Computed values

## Cs2PdSb2 [No. 63], (0 1 0) face, slab thickness = 22.6 Å
HSE06 results
ionization potential: 2.57 eV

## PbSSeSn [No. 8], (0 1 0) face, slab thickness = 18.8 Å
vdW-DF2 results
ionization potential: 4.84 eV

## boron monoselenide [No. 166], isolated sheet, layer count 1
LDA results
ionization potential: 5.93 eV

## In3GaAsSb3 [R3m], (11-20) surface, 6.7 Å film
GGA-PBEsol results
ionization potential: 4.68 eV

## AsBiSe [No. 62], (1 1 0) face, slab thickness = 8.7 Å
HSE06 results
ionization potential: 5.01 eV

## CsHgSe3Y [No. 63], (1 1 0) face, slab thickness = 12.2 Å
r²SCAN results
ionization potential: 5.37 eV

## GeSi3 [Pmmn], (001) surface, 5.5 Å film, hydrogen-capped
HSE12 results
ionization potential: 5.89 eV

## As4Cd2GeSn [No. 82], (1 0 0) face, slab thickness = 9.0 Å
HSE06 results
ionization potential: 5.06 eV

## Al3As2P [No. 36], (1 1 0) face, slab thickness = 11.9 Å
TPSS results
ionization potential: 5.58 eV

## BrPoSc [No. 59], isolated sheet, 2 ML
HSE06+D3 results
ionization potential: 5.01 eV

## Pb2Se3Sn [No. 65], (0 1 0) face, slab thickness = 9.1 Å
HISS results
ionization potential: 4.51 eV

## FeLiO3 [No. 52], (1 0 0) face, slab thickness = 9.5 Å
r²SCAN+rVV10 results
remark: not the ground state
ionization potential: 7.07 eV

## BeBr3Tl [No. 12], (0 0 1) face, slab thickness = 10.8 Å
GAM results
ionization potential: 6.44 eV

## La3Mn2N5 [No. 71], (0 1 0) face, slab thickness = 3.7 Å
HSE06 results
remark: not the ground state; doubtful
ionization potential: 3.28 eV

## AgBiSr [No. 216], (1 1 0) face, slab thickness = 7.5 Å
TM results
ionization potential: 3.83 eV

## As4BeMgSn2 [No. 82], (1 0 0) face, slab thickness = 11.6 Å
HISS results
ionization potential: 5.08 eV

## Ag3Cl4Li [No. 121], (1 0 0) face, slab thickness = 11.6 Å
HISS+SOC results
ionization potential: 8.70 eV

## AgCl6Cs2Ga [No. 225], (1 1 0) face, slab thickness = 10.8 Å
LDA results
ionization potential: 6.65 eV

## silver tricyanomethanide [No. 46], isolated sheet, 2 ML
r²SCAN+D3(BJ) results
ionization potential: 6.14 eV

## Zn2AlNO2 [Cmc21], (100) surface, 14.2 Å film
GGA-PBEsol results
ionization potential: 5.78 eV

## Br5Cs2Ni [No. 107], (1 0 0) face, slab thickness = 18.8 Å
r²SCAN results
ionization potential: 6.29 eV

## HfS6Zr2 [No. 162], isolated sheet, 2 ML
HLE17 results
ionization potential: 8.11 eV

## orthorhombic perovskite scandium aluminate, (1 0 0) face, slab thickness = 7.8 Å
HSE06 results
ionization potential: 7.45 eV

## chromium(III) chloride, isolated sheet
HSEsol results
ionization potential: 8.37 eV

## Ge2InKO6 [No. 15], (0 0 1) face, slab thickness = 10.9 Å
HSE06 results
ionization potential: 6.89 eV

## K2GeF6 [Fm-3m], (110) surface, 11.6 Å film
HSE06 results
ionization potential: 10.19 eV

## ZrSe2I2, Hf substituting for Zr in a sheet, 16.7% Hf
LDA results
ionization potential: 5.98 eV

## scheelite zirconium germanate, (1 0 1) face, slab thickness = 13.3 Å
HSE06 results
ionization potential: 7.16 eV

## AuPSr [No. 198], (0 0 1) face, slab thickness = 9.8 Å
HSEsol results
ionization potential: 4.07 eV

## MgCu2SiS2Se2 [Fmm2], (110) surface, 5.5 Å film
BEEF-vdW results
ionization potential: 6.08 eV

## Al3AsInSb3 [No. 8], (0 1 0) face, slab thickness = 8.7 Å
HSEsol results
ionization potential: 5.36 eV

## AgCoF4 [No. 65], (0 1 0) face, slab thickness = 10.9 Å
r²SCAN results
remark: not the ground state
ionization potential: 7.17 eV